Simulation summary

HSE06 hybrid DFT gives an O vacancy near the interface of SiO2 on GaN(1-100) (4.3 Å into the amorphous SiO2 from interface 2, at a site bonded to 2 Si) (remark: one site in one model; a metastable level; not converged with the cell's size; this method missed its lab check; includes rebonding) an ET,vert(+1→+2) − EV(GaN) of 0.23 eV, a relaxation energy after the vertical transition from charge +1 to +2 of 2.57 eV and a ΔQ (+2/+1) of 9.7 amu^½ Å.
ωB97M-V//ωB97X-D3(BJ) predicts that gaseous RuH(PF3)3 (name: hydridotris(trifluorophosphine)ruthenium) has a ground-state 2S + 1 value of 2.
transition-state theory on r²SCAN+rVV10 predicts that one NH3 molecule in amorphous silicon oxycarbide with 9% C and no H (modelled as Si42C10O64) (at one cell's bottleneck, in a ring of 14 Si, 2 C and 12 O atoms, centred 2.97 Å from the nearest atom of the undisturbed glass, closest contact H to O 2.45 Å) (remark: not checked against measurements; the glass is a bond-switching model; for the intact gas, which may also react with the glass; a lower path may be missing; uncertain by an order of magnitude or more; a real film may be far more permeable) has a decimal logarithm of the permeability P (mol m⁻¹ s⁻¹ Pa⁻¹) of that simulation cell in the dilute-gas limit at 200 °C of -11.9, a decimal logarithm of the permeability P (mol m⁻¹ s⁻¹ Pa⁻¹) of that simulation cell in the dilute-gas limit at 400 °C of -12.4 and a decimal logarithm of the permeability P (mol m⁻¹ s⁻¹ Pa⁻¹) of that simulation cell in the dilute-gas limit at 900 °C of -12.7.
CCSD(T)//ωB97X-D3(BJ) predicts that e + ZnF(NH₂) → NH₂ + ZnF+ + 2e (dissociative ionization, gas phase) (remark: not checked against measurements) has a thermochemical threshold at 0 K of 12.96 eV.
B2GP-PLYP-D3(BJ)//ωB97X-D3(BJ) predicts that the gas-phase dissociation SnHI2 → SnHI + I (remark: not checked against measurements) has a bond dissociation energy D_0 of 1.38 eV.
r2SCAN meta-GGA predicts that an O vacancy with added NH near the interface of amorphous Al2O3 on amorphous InGaZn4O7 (0.1 Å into the amorphous Al2O3 from interface 1) (remark: one site in one model; a metastable level in HSE06; the passivant doesn't stay bonded at the defect; includes a wider rearrangement of the stack; the same calculation in HSE06 missed its lab check) has a trap energy ET − EV for the +2/+1 transition, with respect to the a-InGaZn₄O₇ valence band of 0.87 eV.
optB88-vdW//rev-vdW-DF2 predicts that CH₃ surface species on a CoSi₂(111) slab with silicon termination (remark: the same calculation in rev-vdW-DF2 missed its lab check) has an adsorption energy, with more negative values meaning stronger binding of -2.32 eV and a formation energy ΔEf with respect to gaseous CH₄ and H₂ of 0.09 eV.
TASK predicts that an O vacancy with added NH near the interface of amorphous HfO₂ on amorphous In₃GaZn₂O₈ (0.5 Å into the amorphous In3GaZn2O8 from interface 1) (remark: one site in one model; a metastable level in HSE06; the glass itself may hold the carrier; the passivant doesn't stay bonded at the defect; includes a wider rearrangement of the stack; the same calculation in HSE06 missed its lab check) has a trap energy ET − EV for the +4/+3 transition, with respect to the a-In₃GaZn₂O₈ valence band of 0.60 eV, a trap energy ET − EV for the +3/+2 transition, with respect to the a-In₃GaZn₂O₈ valence band of 0.49 eV and a trap energy ET − EV for the +2/+1 transition, with respect to the a-In₃GaZn₂O₈ valence band of 0.21 eV.